According to LAK on r²SCAN geometries, a Ga atom (bonded to 4 O; 3.51 Å from the defect) at an O vacancy holding two H (charge +2; as one H on metal and a hydroxyl; the missing O was bonded to 1 In, 1 Ga and 1 Zn; nearest metals Zn at 1.9 Å, In at 2.1 Å, Ga at 2.7 Å, Zn at 3.4 Å and Zn at 3.4 Å) in low-density amorphous InGaZnO₄ (5.53 g/cm³) (remark: such values missed their lab check; a learned potential made the glass) has a quadrupole coupling C_Q of ⁷¹Ga of -28.4 MHz. At the transition-state theory on rev-vdW-DF2//r²SCAN+rVV10 level, tetrakis(dimethylamido)hafnium adsorbed on a full inhibitor layer of acetic acid (bound by AcOH + OH* → C2H3O2* + H2O; 5.4 per nm²) on a-Al₂O₃ slab with 7.2 surface OH per nm² (A = 1.11 nm², P = 10 Pa) (remark: not checked against measurements; one patch of a glass that a learned potential made; the reference layer relaxed to a lower form; the slab has a lower form; with estimated vibrations) shows a log10 of the equilibrium fractional coverage by the intact molecule, ignoring reactions (250 °C) of -11.4. At the rev-vdW-DF2 level, HfCl₄ on Pt(111) precovered with 0.25 ML O in fcc sites, (2×2) cell (molecular adsorption, coverage 0.94 nm⁻²) (remark: not checked against measurements; a bond of the surface opens) shows an adsorption energy (negative if bound) of -1.69 eV. At the DFT (r2SCAN) level, H at an interstitial site in amorphous In-Ga oxide (In:Ga = 1:2 at. ratio) (total charge -1, hydroxyl O with neighbours Ga (1.95 Å) and In (2.29 Å), 2.1 Å between H and the next O) (remark: a learned potential made the glass; this method's wavenumbers just missed their lab check) shows a harmonic O-H stretch wavenumber of 3635 cm-1, a O-H bond length of 0.972 Å and a Bader charge of H of 0.59 e. According to LAK on r²SCAN geometries, an In atom (bonded to 6 O at 2.11 to 2.34 Å) in amorphous In-Ga-Zn oxide (In:Ga:Zn = 3:2:1) (defect-free, quenched sample 1) (remark: such values missed their lab check, which had only other elements; a learned potential made the glass) has a quadrupole coupling C_Q of ¹¹⁵In of -74 MHz. At the DFT (r2SCAN) level, a pair made of a substitutional aluminum impurity at the zirconium site and a substitutional aluminum impurity at the zirconium site (Al_Zr–Al_Zr) in ordered Hf₀.₅Zr₀.₅O₂ [Pc] (polar orthorhombic phase, Hf and Zr in alternate (001) planes, charge -2, atom: Al with 6 O at 1.85 to 2.20 Å, part of the defect) shows a Bader charge of Al (ground state) of 2.52 e. At the transition-state theory on ωB97M-V//r²SCAN+rVV10 level, the reaction O-H* + HfCp2Cl2 → O-Hf(C5H5)2Cl* + HCl (HfCp2Cl2 = dichlorobis(cyclopentadienyl)hafnium) at a full inhibitor layer of acetic acid (bound by AcOH + OH* → C2H3O2* + H2O; 3.4 per nm²) on a-SiO₂ slab with 4.1 surface OH per nm² (A = 1.45 nm², P = 10 Pa) (remark: not checked against measurements; a spectator ligand has slipped on or left its metal; an unconfirmed saddle; one patch of a glass that a learned potential made; the slab has a lower form; with estimated vibrations) shows a log10 of the rate constant of the reaction from the adsorbed state in s⁻¹ (250 °C) of -15.5. At the B3LYP-D4/C-PCM with no outer waters level, aqueous [Ni(C2H4N4)(H2O)5]²⁺ (octahedral, triplet, ligand bound by 1 ring N, protonated at ring N; ligand, in any protonation state: 3-amino-1,2,4-triazole) shows a bond length from Ni to the ligand's ring N of 2.046 Å, a shortest bond length from Ni to water of 2.100 Å and a longest bond length from Ni to water of 2.114 Å. At the rev-vdW-DF2 level, CHNH₂ adsorbed on Si-terminated PtSi(011) (axes b < a < c) shows a shortest bond from adsorbate C to surface Si of 1.85 Å, a C-H bond length within the adsorbate of 1.10 Å, a C-N bond length within the adsorbate of 1.32 Å and a longest N-H bond length within the adsorbate of 1.03 Å. According to r²SCAN+rVV10, one Xe atom in amorphous organosilicate dielectric (SiCOH) averaging 0.33 methyl groups per silicon atom (simulated as Si₃₀C₁₀O₅₅H₃₀) (one amorphous cell, at the diffusion path's bottleneck, nearest atom 1.43 Å from its center in the gas-free matrix, minimum penetrant–matrix distance Xe–H 2.93 Å) (remark: not checked against measurements; the glass is a bond-switching model; the top is approximate, as no saddle converged) has a barrier to permeation (highest point of the easiest path through the glass, relative to the free gas) of 0.18 eV, a barrier to diffusion (highest point of the easiest path through the glass, relative to the lowest site) of 0.45 eV and a zero-point correction to the barrier to permeation of 0.01 eV. At the HSE06 ΔSCF on r²SCAN geometries level, a-GaZnO (Ga:Zn = 5:1) (no defects, quench #1) (remark: such values missed their lab check; a learned potential made the glass) shows a change in the mean binding-energy difference O 1s less Ga 2p (relative to crystalline β-Ga2O3) of -0.13 eV and a change in the mean binding-energy difference O 1s less Zn 2p (relative to crystalline ZnO) of 0.02 eV. At the DFT (r2SCAN) level, P substituting for W at the coincidence interface of tetragonal WSi2(110) with Ti-terminated TiN(111) (one solute atom per 0.71 nm², matched at 4:9 surface cells, rotated by 0.2°, TiN strained by 1.2% and 0.4%) (remark: not checked against measurements; an idealized interface, with no sites tried inside the TiN) shows a segregation energy from a substitutional site in bulk WSi2 (negative if bound) (most stable site) of -3.90 eV. At the RPBE level, a pair made of a substitutional molybdenum impurity at the nickel site and a missing nickel atom (Mo_Ni–V_Ni) in MnP-type nickel monosilicide (in the lowest-lying minimum on its diffusion path) (remark: a rival form or path lies close; not checked against measurements) shows a lowest principal value of the elastic dipole (positive if it expands the crystal) of -3.5 eV, a middle principal value of the elastic dipole (positive if it expands the crystal) of 0.5 eV and a highest principal value of the elastic dipole (positive if it expands the crystal) of 7.3 eV. According to rev-vdW-DF2, HI adsorbed on Ru(0001) precovered with 5.9 I per nm² (1.02 nm² cell) has a net Bader charge on the adsorbate of 0.06 e, a work function change on adsorption of -0.13 eV and a highest harmonic wavenumber of the adsorbate of 1615 cm-1. At the r²SCAN+rVV10 level, a free-standing (011) film of 8 cation layers cut from polar orthorhombic (Pca21) HfO2 (polar axis c, in-plane lattice relaxed, with areas as cut, with 1 × (OH⁻ added on the positive face and H⁺ added on the negative face) per 37 Å² cell) (remark: not checked against measurements; sensitive to the arrangement of H; the k-mesh can miss a band edge) shows an electron affinity (from the bulk band edge, polarization's positive face) of 2.38 eV and an electron affinity (from the bulk band edge, polarization's negative face) of 1.36 eV. According to rev-vdW-DF2, the dissociation of adsorbed CH₃N into adsorbed CH₃ and N on Hf/N-terminated HfN(100) (remark: this method missed its lab check; the program warned about an electronic state) has an activation barrier from the adsorbed reactant of 2.05 eV. According to RPBE, sulfur impurity at the CSL Σ3 (111)[1-10] symmetric tilt boundary in face-centred cubic iridium (0.77 nm² per solute atom) (remark: the same calculation in r2SCAN missed its lab check) has a segregation energy from a substitutional site in bulk Ir (negative if bound) (most stable site) of -0.19 eV. At the PBE0-D3(BJ)//ωB97X-D3(BJ) level, the polar dissociation of an isolated SiF₂(NH₂) molecule to SiF₂⁺ and NH₂⁻ by electron impact (remark: not checked against measurements) shows a thermochemical threshold energy at 0 K of 12.73 eV. According to scalar-relativistic r²SCAN, a pair of neutral Al and Kr atoms in vacuum (in the lowest electronic state located) has a highest occupied orbital energy (3 Å apart) of -3.14 eV and a highest occupied orbital energy (3.25 Å apart) of -3.21 eV. At the RPBE at r²SCAN's lattice level, F on C's site in 4H-SiC [P63mc] (4H polytype, charge +1, Cs symmetry) shows a mean distance from F to 2 Si neighbours (for the defect's F) of 1.817 Å. According to PBEsol on rescaled r²SCAN geometries, an unsupported (001) film with a thickness of 0.59 nm, made of niobium arsenide [I4₁md] (thickness: 4 atomic layers, termination: asymmetric (Nb on top), top-side adsorbate: ordered F at 8.3 atoms/nm², temperature: 300 K, transport axis: in-plane <100> with the higher conductance) (remark: not checked against measurements; functionals differ widely on its moments) has a ballistic conductance per width (Fermi level shifted by -0.2 eV) of 6.26 G₀/nm, a ballistic conductance per width (Fermi level shifted by -0.1 eV) of 6.11 G₀/nm, a ballistic conductance per width (Fermi level shifted by +0.1 eV) of 5.32 G₀/nm and a ballistic conductance per width (Fermi level shifted by +0.2 eV) of 3.77 G₀/nm. At the RPBE level, the C11b MoSi₂ (201)[010] symmetric tilt grain boundary (remark: not checked against measurements) shows a grain boundary energy of 1.877 J/m². According to r²SCAN+rVV10//rev-vdW-DF2, splitting of CCCHCHCC* into co-products CHCHCC* and C2* on the (111) face of molybdenum (remark: the same calculation in rev-vdW-DF2 missed its lab check) has an activation barrier from the adsorbed reactant of 1.25 eV. At the HSE06 + Boltzmann transport with a constant mean free path level, SrCu2Sn2 [C2/m] (r2SCAN structure, axes b < c < a) (remark: the same calculation in r2SCAN missed its lab check) shows an ordinary weak-field Hall coefficient at 295 K (negative if electron-like) (averaged over directions) of 2.26 ×10⁻¹⁰ m³/C. According to DFT (r2SCAN), a Zn atom (bonded to 4 O; 3.56 Å from the defect) at an O vacancy holding one H (charge -1; as H on metal; the missing O was bonded to 4 Zn; nearest metals Zn at 1.1 Å, Zn at 1.6 Å, Zn at 2.2 Å, Zn at 3.2 Å and Zn at 3.3 Å) in amorphous 1:1:4 indium-gallium-zinc oxide (remark: not checked against measurements; a learned potential made the glass; metals trap two of the electrons, and in HSE06 such forms are almost never as stable as charge +1; includes a lasting rearrangement of the glass; without the cell's charged background, about 0.2 eV higher per unit of positive charge; with the core hole its sign may differ) has an initial-state Zn 1s binding-energy shift (relative to its element's mean in the defect-free film) of -0.38 eV and an initial-state Zn 1s binding-energy shift (relative to the same atom without the defect) of -0.04 eV. According to scalar-relativistic r²SCAN, a pair of neutral Cu and Rh atoms in vacuum (in the lowest electronic state located) has an energy of the next electron configuration found above the lowest (0.9 Å apart) of 0.68 eV, an energy of the next electron configuration found above the lowest (1 Å apart) of 0.86 eV, an energy of the next electron configuration found above the lowest (1.4 Å apart) of 0.70 eV, an energy of the next electron configuration found above the lowest (1.5 Å apart) of 0.32 eV, an energy of the next electron configuration found above the lowest (1.6 Å apart) of 0.04 eV and an energy of the next electron configuration found above the lowest (1.8 Å apart) of 0.13 eV. According to r²SCAN+rVV10, a C atom (bonded to 2 C and 2 Co) of intact adsorbed dicobalt hexacarbonyl tert-butylacetylene on bare Rh(111) (coverage 1.01 per nm²) (remark: at best metastable, as a reacted form is lower) has a shortest bond length C-C of 1.33 Å, a longest bond length C-C of 1.51 Å, a shortest bond length C-Co of 2.01 Å, a longest bond length C-Co of 2.02 Å and a height above the adsorbate-free surface's top heavy atom of 3.7 Å. According to PBE0-D3(BJ), the gas-phase reaction MoH(NMe2)3 → Mo(NMe2)2 + HNMe2 (remark: a ground state's spin is unsure) has a magnitude of the transition state's imaginary frequency of 1106 cm-1, a Mo-H distance in the transition state (breaking bond) of 1.818 Å, a Mo-N distance in the transition state (breaking bond) of 2.076 Å and a N-H distance in the transition state (forming bond) of 1.291 Å. At the r²SCAN with HSE06 band edges level, a substitutional antimony impurity at the lanthanum site (Sb_La) in A-lanthana (each chemical potential set to the energy per atom of the pure element) (remark: not checked against measurements) shows a formation energy with Fermi level in mid gap of 5.94 eV and a most stable charge with Fermi level in mid gap of 0.00 e. At the r²SCAN+rVV10//rev-vdW-DF2 level, adsorbed SiCl₂I₂ on the Ni-terminated (100) surface of δ-Ni₂Si (axis convention b < a < c) (remark: the same calculation in rev-vdW-DF2 missed its lab check on binding energies; some starts fell apart, so it may be short-lived) shows a harmonic free energy of adsorption at 10 Pa (200 °C) of -0.51 eV, a harmonic free energy of adsorption at 10 Pa (300 °C) of -0.24 eV and a harmonic free energy of adsorption at 10 Pa (400 °C) of 0.03 eV. According to DFT (LDA), Si-doped wurtzite Al₀.₆₇Sc₀.₃₃N with Si on 6.25% of cation sites and charge-compensating vacancies on 2.08% of cation sites (fully relaxed Al₂₈Sc₁₆Si₃N₄₈ supercell, one special quasi-random structure) has a longitudinal sound speed along c at open circuit of 8.37 km/s. At the PBE0-D3(BJ)//ωB97X-D3(BJ) level, the gas-phase dissociative electron attachment e⁻ + GaCl2(dmae) → GaCl2 + dmae⁻ (dmae: 2-dimethylaminoethoxo) (remark: not checked against measurements) shows a thermochemical threshold energy at 0 K of 2.93 eV.